MgIrO4 (space group Pnc2), at 300 K by DFT-r2SCAN → frequency below which phonons contribute 50% of κL 82 cm⁻¹, frequency below which phonons contribute 90% of κL 179 cm⁻¹
F6 Pb1 Zn1 (space group R-3, rhombohedral), calculated at 300 K by DFT-r2SCAN → frequency below which phonons contribute 50% of κL 46 cm⁻¹, frequency below which phonons contribute 90% of κL 110 cm⁻¹
Al1 In1 Mg1 S4 (space group I-4, tetragonal), calculated at 600 K by DFT-r2SCAN → frequency below which phonons contribute 50% of κL 38 cm⁻¹, frequency below which phonons contribute 90% of κL 73 cm⁻¹
mitrofanovite Pt3Te4, calculated at 300 K by r2SCAN+rVV10 → frequency below which phonons contribute 50% of κL 50 cm⁻¹, frequency below which phonons contribute 90% of κL 89 cm⁻¹
P1 Pr1 S4 (space group I4_1/acd, tetragonal), calculated at 600 K by DFT-r2SCAN → frequency below which phonons contribute 50% of κL 30 cm⁻¹, frequency below which phonons contribute 90% of κL 62 cm⁻¹
BiInS3 (space group P21/m), at 300 K by r2SCAN+rVV10 → frequency below which phonons contribute 50% of κL 29 cm⁻¹, frequency below which phonons contribute 90% of κL 126 cm⁻¹
D019 Mg3Sn, calculated at 300 K by DFT-r2SCAN → frequency below which phonons contribute 50% of κL 62 cm⁻¹, frequency below which phonons contribute 90% of κL 190 cm⁻¹
Ba2 O8 P2 Pd1 (space group C2/m, monoclinic), calculated at 300 K by DFT-r2SCAN → frequency below which phonons contribute 50% of κL 47 cm⁻¹, frequency below which phonons contribute 90% of κL 144 cm⁻¹
Ca1 La2 O6 Ti1 (space group P2_1/c, monoclinic), calculated at 300 K by DFT-r2SCAN → frequency below which phonons contribute 50% of κL 51 cm⁻¹, frequency below which phonons contribute 90% of κL 202 cm⁻¹
laitakarite (Bi4Se3), calculated at 300 K by r2SCAN+rVV10 → frequency below which phonons contribute 50% of κL 30 cm⁻¹, frequency below which phonons contribute 90% of κL 71 cm⁻¹
β-ZrNBr, calculated at 600 K by r2SCAN+rVV10 → frequency below which phonons contribute 50% of κL 75 cm⁻¹, frequency below which phonons contribute 90% of κL 182 cm⁻¹
Ag2 S6 Sc2 Ti1 (space group P-31m, trigonal), calculated at 300 K by DFT-r2SCAN → frequency below which phonons contribute 50% of κL 143 cm⁻¹, frequency below which phonons contribute 90% of κL 301 cm⁻¹
Ge1 Mg1 Na2 O4 (space group Pc, monoclinic), calculated at 600 K by DFT-r2SCAN → frequency below which phonons contribute 50% of κL 62 cm⁻¹, frequency below which phonons contribute 90% of κL 161 cm⁻¹
Bi2 Ca4 O9 (space group P-3c1, trigonal), calculated at 600 K by DFT-r2SCAN → frequency below which phonons contribute 50% of κL 53 cm⁻¹, frequency below which phonons contribute 90% of κL 158 cm⁻¹
defect chalcopyrite HgIn2Te4 (space group I-4), at 300 K by r2SCAN+rVV10 → frequency below which phonons contribute 50% of κL 21 cm⁻¹, frequency below which phonons contribute 90% of κL 45 cm⁻¹
Al1 Ir1 O6 Sc1 (space group P-31c, trigonal), calculated at 600 K by DFT-r2SCAN → frequency below which phonons contribute 50% of κL 74 cm⁻¹, frequency below which phonons contribute 90% of κL 202 cm⁻¹
Nd1 S6 Y3 (space group P2_1/m, monoclinic), calculated at 600 K by DFT-r2SCAN → frequency below which phonons contribute 50% of κL 49 cm⁻¹, frequency below which phonons contribute 90% of κL 125 cm⁻¹
Cu2FeAsO6 (space group P1), at 300 K by r2SCAN+U → frequency below which phonons contribute 50% of κL 78 cm⁻¹, frequency below which phonons contribute 90% of κL 195 cm⁻¹
WMoTe2Se2 (space group P-6m2), at 300 K by r2SCAN+rVV10 → frequency below which phonons contribute 50% of κL 62 cm⁻¹, frequency below which phonons contribute 90% of κL 101 cm⁻¹
GdYScSbO7 (space group Imma), at 300 K by DFT-r2SCAN → frequency below which phonons contribute 50% of κL 57 cm⁻¹, frequency below which phonons contribute 90% of κL 359 cm⁻¹
chalcopyrite MgSiP2, calculated at 300 K by DFT-r2SCAN → frequency below which phonons contribute 50% of κL 72 cm⁻¹, frequency below which phonons contribute 90% of κL 185 cm⁻¹
Na1 Nd2 O6 Os1 (space group P2_1/c, monoclinic), calculated at 600 K by DFT-r2SCAN → frequency below which phonons contribute 50% of κL 48 cm⁻¹, frequency below which phonons contribute 90% of κL 154 cm⁻¹
Au1 F6 Sr2 (space group Cmce, orthorhombic), calculated at 300 K by DFT-r2SCAN → frequency below which phonons contribute 50% of κL 39 cm⁻¹, frequency below which phonons contribute 90% of κL 140 cm⁻¹
As2 Cd1 Sr2 (space group Cmc2_1, orthorhombic), calculated at 600 K by r2SCAN+rVV10 → frequency below which phonons contribute 50% of κL 36 cm⁻¹, frequency below which phonons contribute 90% of κL 110 cm⁻¹
I1 K1 Ni1 O6 (space group P312, trigonal), calculated at 300 K by DFT-r2SCAN → frequency below which phonons contribute 50% of κL 86 cm⁻¹, frequency below which phonons contribute 90% of κL 255 cm⁻¹
Ba1 La2 N6 Ta2 (space group I4/mmm, tetragonal), calculated at 600 K by DFT-r2SCAN → frequency below which phonons contribute 50% of κL 85 cm⁻¹, frequency below which phonons contribute 90% of κL 462 cm⁻¹
Se3 Th1 (space group P2_1/m, monoclinic), calculated at 300 K by r2SCAN+rVV10 → frequency below which phonons contribute 50% of κL 33 cm⁻¹, frequency below which phonons contribute 90% of κL 86 cm⁻¹
Li3TaO4 (space group C2/m), at 300 K by DFT-r2SCAN → frequency below which phonons contribute 50% of κL 86 cm⁻¹, frequency below which phonons contribute 90% of κL 230 cm⁻¹
alpha-Na3AlH6, calculated at 300 K by DFT-r2SCAN → frequency below which phonons contribute 50% of κL 66 cm⁻¹, frequency below which phonons contribute 90% of κL 177 cm⁻¹
As1 Ca1 O6 Sb1 (space group P-31c, trigonal), calculated at 300 K by DFT-r2SCAN → frequency below which phonons contribute 50% of κL 85 cm⁻¹, frequency below which phonons contribute 90% of κL 190 cm⁻¹
Cs1 O6 Te2 (space group R-3m, rhombohedral), calculated at 600 K by DFT-r2SCAN → frequency below which phonons contribute 50% of κL 75 cm⁻¹, frequency below which phonons contribute 90% of κL 405 cm⁻¹
P3 Zn1 (space group Pmmn, orthorhombic), calculated at 300 K by DFT-r2SCAN → frequency below which phonons contribute 50% of κL 63 cm⁻¹, frequency below which phonons contribute 90% of κL 150 cm⁻¹